DFT results

cubic HfCo4Ag (F-43m), neutral Ag antisite on the Hf site (Ag_Hf), 24-atom cell, μ_i = μ_i(pure element); r2SCAN; formation enthalpy: 2.06 eV
monoclinic ZrSn3Se8 (P2/m), 2D form, 2 ML; r²SCAN+D3(BJ)-ATM; cleaving energy: 0.25 J m⁻²
rhombohedral Li2HCl (R-3m), (11-20) slab, 8.3 Å thick film; HSE06@PBE; E_vac − E_VBM: 6.01 eV
cubic Au3VSe4 (P-43m), neutral vanadium vacancy (Vac_V), 32-atom cell, μ_i = μ_i(pure element); SevenNet-l3i5 (machine-learned potential); formation enthalpy: 2.79 eV
tetragonal TlInF3 (I4/mmm), (1 0 0) slab, 8.6 Å thick film; r2SCAN; average nearest-neighbor distance: 2.227 Å; height difference between the highest and lowest nuclei in the film: 6.914 Å; shortest interatomic distance d_min: 2.012 Å
orthorhombic Ca2PF (Pmmn), (0 1 0) slab, 8.5 Å thick film; LDA; γ_surf: 0.95 J m⁻²
orthorhombic silver indium sulfide (Pmn2_1), substitutional As on the S site (As_S) (next to 1 Ag and 3 In), substituted fraction x = 1/16; MACE-MPA-0 (machine-learned potential); substitution energy: 0.51 eV
fergusonite lanthanum niobate (C2/c), substitutional Lu on the La site (Lu_La), substituted fraction x = 1/4; PBEsol (remark: doubtful: the cell's symmetry or starting geometry may have kept it from a lower structure); cell length a: 7.460 Å; b lattice parameter: 11.29 Å; length of lattice vector c: 5.278 Å; relative variation of the volume per atom: -2.651 %
Sc4Ga2O, film, in (100) orientation,, about 8 Å thick, orientation given in the ordered crystal's axes, with lutetium in place of the outermost scandium; HSE06; density of states N(E) averaged over approximately E_F ± 0.2 eV: 0.490 states/eV per atom
SnSiGe2 (P3m1), neutral Ge vacancy (next to 1 Si and 3 Sn), 32-atom cell, from the pure elements; MACE-MPA-0 (machine-learned potential); formation enthalpy: 0.83 eV
tetragonal CuIn3As2Te2 (P-4m2), substitutional Hg on the Cu site (Hg_Cu), substituted fraction x = 1/4; PBEsol (remark: doubtful); substitution energy: 0.18 eV
TaNb3Mo (P-1), (100) surface, 10.3 Å film; optB88-vdW; E_vac − E_F: 4.01 eV
triclinic KMgSbBr5Cl (P1); PBEsol; shear modulus (VRH average): 5.51 GPa; VRH-averaged elastic modulus E: 14.55 GPa; maximum phonon frequency at Γ (simulation cell): 268.7 cm⁻¹; ΔE_mix vs. P312 KMgSbCl6 and P312 KMgSbBr6: -0.171 meV per atom; ν (Hill average): 0.320; polycrystalline longitudinal elastic wave velocity v_l: 2.463 km/s
tetragonal TiV2N (P4/nmm); PBEsol+DMFT; largest long-lived d-shell local moment in the paramagnetic state: 0.342 Bohr magnetons; maximum equal-time d-shell moment: 1.918 Bohr magnetons; quasiparticle mass enhancement: 1.338
rhombohedral Ca4MgSe5 (R-3m), neutral Mg antisite on the Ca site (Mg_Ca) (site 2 of 2), 30-atom cell, μ_i = μ_i(pure element); MACE-MPA-0 (machine-learned potential); formation enthalpy: 1.79 eV
rock-salt lead polonide, (1 1 0) slab, 11.6 Å thick film; r2SCAN; E_vac − E_VBM: 4.60 eV